Relaxed structures from a DFT study of TaF5 adsorbed on Si-terminated TaSi2(10-12) precovered with 11.8 Si per nm²

They can include metastable forms and reference structures, such as a clean host or a free molecule. Learned potentials proposed many of the starting structures, and made any amorphous part.

A slab (F5Si78Ta28), relaxed in rev-vdW-DF2 with the first 45 atoms held:
111
Lattice="14.3049 0 0 -4.6427 10.6756 0 0 0 27.5" pbc="T T F"
Si 10.787 1.638 6
Si 6.519 2.264 6.038
Si -0.298 5.197 6
Si 9.74 5.822 6.038
Si 2.923 8.755 6
Si -1.344 9.381 6.038
Si 13.721 0.529 6.488
Si 2.636 4.087 6.488
Si 5.857 7.646 6.488
Ta 8.317 0.564 6.88
Si 4.068 1.101 6.86
Ta 11.538 4.123 6.88
Si 7.289 4.66 6.86
Ta 0.454 7.681 6.88
Si 10.509 8.218 6.86
Ta 0.257 3.004 7.31
Ta 3.478 6.563 7.31
Ta 6.698 10.121 7.31
Ta 1.67 0.107 7.74
Ta 4.891 3.665 7.74
Ta 8.112 7.224 7.74
Si 9.069 3.049 7.759
Si -2.015 6.607 7.759
Si 1.205 10.166 7.759
Si 12.182 1.921 8.132
Si 1.098 5.48 8.132
Si 4.319 9.038 8.132
Si 6.761 2.045 8.581
Si 2.493 2.671 8.62
Si 9.981 5.604 8.581
Si 5.714 6.229 8.62
Si -1.103 9.162 8.581
Si 8.935 9.788 8.62
Si 9.695 0.936 9.069
Si -1.389 4.494 9.069
Si 1.831 8.053 9.069
Si 0.042 1.508 9.442
Si 3.263 5.067 9.442
Si 6.483 8.625 9.442
Ta 4.291 0.971 9.461
Ta 7.512 4.53 9.461
Ta 10.733 8.088 9.461
Ta 10.536 3.411 9.891
Ta -0.548 6.97 9.891
Ta 2.672 10.528 9.891
Si 5.05 3.467 10.304
Ta 0.858 4.078 10.346
Si 8.242 7.003 10.288
Ta 4.08 7.635 10.33
Si -2.839 10.555 10.278
Ta 11.935 0.521 10.358
Si 8.18 2.297 10.718
Si 11.384 5.867 10.674
Si 0.306 9.41 10.694
Si 2.756 2.486 11.14
Si 5.97 6.018 11.136
Si 9.184 9.598 11.131
Si 12.787 3.103 11.204
Si 4.902 10.143 11.182
Si 1.694 6.634 11.283
Si 5.688 1.352 11.629
Si 8.891 4.88 11.643
Si -2.15 8.417 11.666
Ta 3.557 4.942 12.032
Ta 0.312 1.403 12.05
Si 10.361 1.933 12.146
Si -0.745 5.492 12.101
Ta 6.769 8.491 12.096
Si 2.473 9.006 12.1
Ta 3.227 0.24 12.336
Ta 9.713 7.375 12.342
Ta 6.511 3.803 12.41
Ta 7.852 0.885 12.937
Ta 11.102 4.491 12.857
Si 4.271 7.368 12.939
Si 12.11 0.291 13.022
Si 1.233 3.875 12.959
Ta 0.068 8.031 12.974
Si -3.705 9.729 13.237
Si 4.208 2.636 13.265
Si 7.404 6.178 13.293
Si 0.881 10.446 13.537
Si 12.848 2.634 13.666
Si 8.931 3.257 13.686
Si -2.478 6.847 13.722
Si 5.272 10.166 13.659
Si 1.858 1.68 14.175
Si 5.154 5.191 14.239
Si 0.225 5.664 14.395
Si 2.407 8.038 14.445
Si 8.472 8.689 14.353
Si 2.582 5.66 14.612
Si 9.336 6.327 14.744
Si 6.006 7.669 14.718
Si -1.443 9.85 14.666
Si 13.899 0.49 14.796
Si 6.906 3.055 14.883
Si -1.738 4.389 15.186
Si 6.803 0.784 15.435
Si -1.129 7.653 15.419
Si 3.799 9.741 15.54
Si 3.539 2.703 15.57
Si 10.152 4.257 15.604
Si 4.528 0.564 15.992
Si 4.008 4.895 16.396
F 1.134 8.157 17.456
F -0.25 10.44 17.541
Ta -0.647 8.267 18.077
F -2.413 8.891 18.062
F -0.913 6.527 18.626
F -0.171 8.997 19.741

A slab (F5Si78Ta28), relaxed in rev-vdW-DF2 with the first 45 atoms held:
111
Lattice="14.3049 0 0 -4.6427 10.6756 0 0 0 27.5" pbc="T T F"
Si 10.787 1.638 6
Si 6.519 2.264 6.038
Si -0.298 5.197 6
Si 9.74 5.822 6.038
Si 2.923 8.755 6
Si -1.344 9.381 6.038
Si 13.721 0.529 6.488
Si 2.636 4.087 6.488
Si 5.857 7.646 6.488
Ta 8.317 0.564 6.88
Si 4.068 1.101 6.86
Ta 11.538 4.123 6.88
Si 7.289 4.66 6.86
Ta 0.454 7.681 6.88
Si 10.509 8.218 6.86
Ta 0.257 3.004 7.31
Ta 3.478 6.563 7.31
Ta 6.698 10.121 7.31
Ta 1.67 0.107 7.74
Ta 4.891 3.665 7.74
Ta 8.112 7.224 7.74
Si 9.069 3.049 7.759
Si -2.015 6.607 7.759
Si 1.205 10.166 7.759
Si 12.182 1.921 8.132
Si 1.098 5.48 8.132
Si 4.319 9.038 8.132
Si 6.761 2.045 8.581
Si 2.493 2.671 8.62
Si 9.981 5.604 8.581
Si 5.714 6.229 8.62
Si -1.103 9.162 8.581
Si 8.935 9.788 8.62
Si 9.695 0.936 9.069
Si -1.389 4.494 9.069
Si 1.831 8.053 9.069
Si 0.042 1.508 9.442
Si 3.263 5.067 9.442
Si 6.483 8.625 9.442
Ta 4.291 0.971 9.461
Ta 7.512 4.53 9.461
Ta 10.733 8.088 9.461
Ta 10.536 3.411 9.891
Ta -0.548 6.97 9.891
Ta 2.672 10.528 9.891
Si 5.05 3.462 10.304
Si 8.243 7.004 10.284
Ta 4.08 7.639 10.334
Si -2.828 10.558 10.284
Ta 11.938 0.521 10.354
Ta 0.862 4.087 10.359
Si 8.186 2.294 10.717
Si 11.391 5.867 10.667
Si 0.303 9.412 10.702
Si 5.969 6.021 11.133
Si 9.187 9.604 11.139
Si 2.751 2.479 11.153
Si 12.788 3.103 11.195
Si 4.904 10.148 11.177
Si 1.688 6.651 11.29
Si 8.892 4.883 11.638
Si 5.673 1.347 11.652
Si -2.155 8.418 11.658
Ta 3.55 4.951 12.023
Ta 0.32 1.401 12.055
Si -0.739 5.499 12.135
Ta 6.767 8.496 12.096
Si 2.45 9.024 12.106
Si 10.366 1.938 12.15
Ta 9.719 7.374 12.328
Ta 3.223 0.223 12.362
Ta 6.521 3.802 12.414
Ta 11.103 4.502 12.837
Ta 7.856 0.889 12.925
Si 4.273 7.385 12.942
Si 12.128 0.294 13.017
Si 1.199 3.888 12.989
Ta 0.052 8.05 12.951
Si 4.197 2.651 13.237
Si -3.682 9.727 13.243
Si 7.409 6.183 13.288
Si 12.872 2.654 13.65
Si 0.867 10.46 13.643
Si 8.942 3.263 13.687
Si -2.447 6.875 13.704
Si 5.282 10.192 13.651
Si 1.918 1.678 14.194
Si 5.17 5.24 14.201
Si 8.481 8.694 14.345
Si 2.373 8.008 14.435
Si 0.153 5.825 14.49
Si 2.514 5.61 14.551
Si 9.348 6.343 14.731
Si 6.025 7.675 14.729
Si 13.907 0.492 14.779
Si 6.871 2.943 14.82
Si -1.257 9.798 14.771
Si -1.763 4.398 15.156
Si 6.814 0.727 15.455
Si 3.807 9.72 15.487
Si 3.712 2.519 15.557
Si 10.135 4.272 15.589
Si -1.264 7.59 15.59
Si 3.945 4.764 16.22
Si 4.631 0.449 16.388
F 6.253 6.367 17.701
F 3.894 7.585 17.698
Ta 4.616 6.081 18.64
F 5.232 4.361 19.125
F 2.852 5.585 19.112
F 5.076 6.998 20.206

A slab (F5Si78Ta28), relaxed in rev-vdW-DF2 with the first 45 atoms held:
111
Lattice="14.3049 0 0 -4.6427 10.6756 0 0 0 27.5" pbc="T T F"
Si 10.787 1.638 6
Si 6.519 2.264 6.038
Si -0.298 5.197 6
Si 9.74 5.822 6.038
Si 2.923 8.755 6
Si -1.344 9.381 6.038
Si 13.721 0.529 6.488
Si 2.636 4.087 6.488
Si 5.857 7.646 6.488
Ta 8.317 0.564 6.88
Si 4.068 1.101 6.86
Ta 11.538 4.123 6.88
Si 7.289 4.66 6.86
Ta 0.454 7.681 6.88
Si 10.509 8.218 6.86
Ta 0.257 3.004 7.31
Ta 3.478 6.563 7.31
Ta 6.698 10.121 7.31
Ta 1.67 0.107 7.74
Ta 4.891 3.665 7.74
Ta 8.112 7.224 7.74
Si 9.069 3.049 7.759
Si -2.015 6.607 7.759
Si 1.205 10.166 7.759
Si 12.182 1.921 8.132
Si 1.098 5.48 8.132
Si 4.319 9.038 8.132
Si 6.761 2.045 8.581
Si 2.493 2.671 8.62
Si 9.981 5.604 8.581
Si 5.714 6.229 8.62
Si -1.103 9.162 8.581
Si 8.935 9.788 8.62
Si 9.695 0.936 9.069
Si -1.389 4.494 9.069
Si 1.831 8.053 9.069
Si 0.042 1.508 9.442
Si 3.263 5.067 9.442
Si 6.483 8.625 9.442
Ta 4.291 0.971 9.461
Ta 7.512 4.53 9.461
Ta 10.733 8.088 9.461
Ta 10.536 3.411 9.891
Ta -0.548 6.97 9.891
Ta 2.672 10.528 9.891
Si 5.052 3.465 10.298
Si 8.265 7.011 10.315
Ta 4.08 7.636 10.338
Si -2.827 10.553 10.28
Ta 11.937 0.517 10.361
Ta 0.864 4.084 10.356
Si 8.18 2.291 10.712
Si 11.384 5.87 10.681
Si 0.299 9.414 10.694
Si 2.759 2.482 11.139
Si 5.97 6.019 11.138
Si 9.2 9.602 11.145
Si 12.789 3.088 11.184
Si 4.891 10.146 11.185
Si 1.684 6.646 11.277
Si 5.674 1.343 11.639
Si 8.882 4.893 11.678
Si -2.186 8.409 11.674
Ta 0.355 1.423 12.024
Ta 3.544 4.941 12.007
Si 10.324 1.933 12.11
Si -0.74 5.497 12.131
Ta 6.747 8.498 12.098
Si 2.44 9.021 12.095
Ta 3.23 0.234 12.352
Ta 6.528 3.792 12.406
Ta 9.679 7.395 12.468
Ta 11.131 4.453 12.808
Ta 7.841 0.878 12.921
Ta 0.036 8.047 12.927
Si 12.085 0.33 13.008
Si 1.204 3.901 12.995
Si 4.219 7.344 12.954
Si 4.212 2.65 13.219
Si -3.658 9.786 13.246
Si 7.371 6.181 13.337
Si 12.935 2.682 13.649
Si 0.853 10.448 13.64
Si 8.956 3.22 13.691
Si 5.266 10.201 13.66
Si -2.463 6.832 13.756
Si 1.961 1.735 14.187
Si 5.137 5.182 14.209
Si 8.409 8.958 14.195
Si 2.289 7.924 14.405
Si 0.215 5.896 14.487
Si 2.568 5.515 14.601
Si 14 0.698 14.72
Si 5.925 7.659 14.68
Si 6.845 2.903 14.797
Si 9.319 6.224 14.835
Si -1.279 9.782 14.753
Si -1.765 4.461 15.124
Si 3.739 9.648 15.428
Si 6.794 0.693 15.461
Si 3.756 2.611 15.549
Si 10.152 4.163 15.562
Si -1.236 7.578 15.605
Si 4.586 0.479 16.346
F 8.88 7.056 16.299
Si 4.021 4.844 16.364
F 6.826 10.148 16.495
F -3.949 9.088 16.717
Ta 8.474 9.279 16.878
F 13.517 0.109 17.93
F 7.79 8.21 18.246

A slab (F5Si78Ta28), relaxed in rev-vdW-DF2 with the first 45 atoms held:
111
Lattice="14.3049 0 0 -4.6427 10.6756 0 0 0 27.5" pbc="T T F"
Si 10.787 1.638 6
Si 6.519 2.264 6.038
Si -0.298 5.197 6
Si 9.74 5.822 6.038
Si 2.923 8.755 6
Si -1.344 9.381 6.038
Si 13.721 0.529 6.488
Si 2.636 4.087 6.488
Si 5.857 7.646 6.488
Ta 8.317 0.564 6.88
Si 4.068 1.101 6.86
Ta 11.538 4.123 6.88
Si 7.289 4.66 6.86
Ta 0.454 7.681 6.88
Si 10.509 8.218 6.86
Ta 0.257 3.004 7.31
Ta 3.478 6.563 7.31
Ta 6.698 10.121 7.31
Ta 1.67 0.107 7.74
Ta 4.891 3.665 7.74
Ta 8.112 7.224 7.74
Si 9.069 3.049 7.759
Si -2.015 6.607 7.759
Si 1.205 10.166 7.759
Si 12.182 1.921 8.132
Si 1.098 5.48 8.132
Si 4.319 9.038 8.132
Si 6.761 2.045 8.581
Si 2.493 2.671 8.62
Si 9.981 5.604 8.581
Si 5.714 6.229 8.62
Si -1.103 9.162 8.581
Si 8.935 9.788 8.62
Si 9.695 0.936 9.069
Si -1.389 4.494 9.069
Si 1.831 8.053 9.069
Si 0.042 1.508 9.442
Si 3.263 5.067 9.442
Si 6.483 8.625 9.442
Ta 4.291 0.971 9.461
Ta 7.512 4.53 9.461
Ta 10.733 8.088 9.461
Ta 10.536 3.411 9.891
Ta -0.548 6.97 9.891
Ta 2.672 10.528 9.891
Si 5.049 3.463 10.304
Si 8.243 7.004 10.284
Ta 4.08 7.639 10.334
Si -2.828 10.558 10.285
Ta 11.938 0.52 10.355
Ta 0.862 4.087 10.358
Si 8.187 2.293 10.717
Si 11.393 5.867 10.666
Si 0.303 9.412 10.702
Si 5.968 6.02 11.132
Si 9.187 9.604 11.14
Si 2.75 2.479 11.153
Si 12.788 3.102 11.196
Si 4.903 10.148 11.178
Si 1.688 6.651 11.292
Si 8.893 4.883 11.637
Si 5.674 1.345 11.651
Si -2.155 8.418 11.658
Ta 3.547 4.951 12.027
Ta 0.321 1.401 12.056
Si -0.738 5.498 12.136
Ta 6.767 8.495 12.093
Si 2.449 9.025 12.104
Si 10.367 1.938 12.151
Ta 9.721 7.374 12.326
Ta 3.225 0.223 12.362
Ta 6.526 3.801 12.412
Ta 11.105 4.501 12.835
Ta 7.856 0.888 12.927
Si 4.272 7.387 12.941
Si 12.126 0.292 13.018
Si 1.2 3.889 12.99
Ta 0.053 8.048 12.952
Si 4.199 2.65 13.233
Si -3.68 9.726 13.244
Si 7.41 6.183 13.287
Si 12.87 2.65 13.65
Si 0.868 10.459 13.644
Si 8.941 3.262 13.691
Si -2.446 6.872 13.703
Si 5.282 10.187 13.652
Si 1.924 1.682 14.194
Si 5.162 5.232 14.195
Si 8.481 8.692 14.344
Si 2.376 8.015 14.438
Si 0.161 5.818 14.493
Si 2.521 5.626 14.581
Si 9.345 6.345 14.733
Si 6.024 7.666 14.729
Si 13.907 0.491 14.779
Si 6.862 2.941 14.815
Si -1.256 9.798 14.771
Si -1.767 4.397 15.153
Si 6.813 0.73 15.459
Si 3.809 9.727 15.49
Si 3.724 2.519 15.552
Si 10.129 4.276 15.591
Si -1.26 7.588 15.586
Si 3.962 4.76 16.232
Si 4.633 0.448 16.391
F 6.813 5.78 17.186
F 4.807 7.339 17.966
Ta 5.43 5.628 18.512
F 5.786 3.763 18.552
F 3.83 5.345 19.468
F 6.506 6.159 19.95

A slab (F5Si78Ta28), relaxed in rev-vdW-DF2 with the first 45 atoms held:
111
Lattice="14.3049 0 0 -4.6427 10.6756 0 0 0 27.5" pbc="T T F"
Si 10.787 1.638 6
Si 6.519 2.264 6.038
Si -0.298 5.197 6
Si 9.74 5.822 6.038
Si 2.923 8.755 6
Si -1.344 9.381 6.038
Si 13.721 0.529 6.488
Si 2.636 4.087 6.488
Si 5.857 7.646 6.488
Ta 8.317 0.564 6.88
Si 4.068 1.101 6.86
Ta 11.538 4.123 6.88
Si 7.289 4.66 6.86
Ta 0.454 7.681 6.88
Si 10.509 8.218 6.86
Ta 0.257 3.004 7.31
Ta 3.478 6.563 7.31
Ta 6.698 10.121 7.31
Ta 1.67 0.107 7.74
Ta 4.891 3.665 7.74
Ta 8.112 7.224 7.74
Si 9.069 3.049 7.759
Si -2.015 6.607 7.759
Si 1.205 10.166 7.759
Si 12.182 1.921 8.132
Si 1.098 5.48 8.132
Si 4.319 9.038 8.132
Si 6.761 2.045 8.581
Si 2.493 2.671 8.62
Si 9.981 5.604 8.581
Si 5.714 6.229 8.62
Si -1.103 9.162 8.581
Si 8.935 9.788 8.62
Si 9.695 0.936 9.069
Si -1.389 4.494 9.069
Si 1.831 8.053 9.069
Si 0.042 1.508 9.442
Si 3.263 5.067 9.442
Si 6.483 8.625 9.442
Ta 4.291 0.971 9.461
Ta 7.512 4.53 9.461
Ta 10.733 8.088 9.461
Ta 10.536 3.411 9.891
Ta -0.548 6.97 9.891
Ta 2.672 10.528 9.891
Si 5.049 3.464 10.304
Si 8.243 7.004 10.284
Ta 4.08 7.639 10.334
Si -2.828 10.558 10.285
Ta 11.938 0.52 10.355
Ta 0.862 4.087 10.358
Si 8.187 2.293 10.717
Si 11.393 5.867 10.666
Si 0.304 9.412 10.703
Si 5.968 6.02 11.132
Si 9.187 9.604 11.139
Si 2.75 2.479 11.153
Si 12.788 3.103 11.195
Si 4.903 10.148 11.178
Si 1.688 6.651 11.293
Si 8.893 4.883 11.637
Si 5.674 1.345 11.65
Si -2.155 8.418 11.658
Ta 3.547 4.951 12.027
Ta 0.32 1.401 12.056
Si -0.738 5.498 12.136
Ta 6.767 8.495 12.093
Si 2.449 9.025 12.104
Si 10.367 1.938 12.151
Ta 9.721 7.373 12.326
Ta 3.224 0.223 12.362
Ta 6.526 3.801 12.412
Ta 11.105 4.501 12.835
Ta 7.856 0.888 12.927
Si 4.272 7.386 12.941
Si 12.128 0.293 13.019
Si 1.199 3.889 12.99
Ta 0.053 8.048 12.952
Si 4.199 2.65 13.233
Si -3.68 9.726 13.244
Si 7.41 6.183 13.287
Si 12.87 2.651 13.65
Si 0.868 10.459 13.644
Si 8.942 3.262 13.691
Si -2.446 6.873 13.703
Si 5.283 10.187 13.651
Si 1.921 1.681 14.194
Si 5.163 5.231 14.195
Si 8.482 8.692 14.343
Si 2.376 8.014 14.438
Si 0.161 5.818 14.493
Si 2.521 5.626 14.582
Si 9.345 6.345 14.732
Si 6.024 7.665 14.729
Si 13.908 0.491 14.78
Si 6.863 2.941 14.814
Si -1.257 9.797 14.77
Si -1.767 4.397 15.153
Si 6.811 0.731 15.459
Si 3.808 9.729 15.488
Si 3.719 2.519 15.553
Si 10.129 4.276 15.591
Si -1.26 7.587 15.586
Si 3.963 4.759 16.232
Si 4.63 0.449 16.391
F 6.814 5.771 17.192
F 4.814 7.338 17.969
Ta 5.428 5.624 18.515
F 5.776 3.756 18.556
F 3.825 5.348 19.469
F 6.505 6.147 19.955
